Computed values

Crystal  Symmetry  Case  Theory  Volume [Å³/atom]
ordered InTe₀.₅Se₀.₅  Cm  +2% uniaxial strain along [010]  r2SCAN+D3(BJ)  30
Al₂Pt₂TaV  P4̄m2  -  r2SCAN+SOC  18
GaN₃Sc₂  Immm  -  LDA  10
Sn2Si3C3  Pm  -  r²SCAN  15
AsS₂Sc₃Se₄  Cm  -  LDA  21
Co₃TaTi₄  P4/mmm  +1.6% uniaxial strain along [110]  HSE06  14
La₃NiO  Pm3̄m  -  vdW-DF2  26
Cd₃Se₂Te  I4̄m2  -  Stillinger-Weber (force field)  30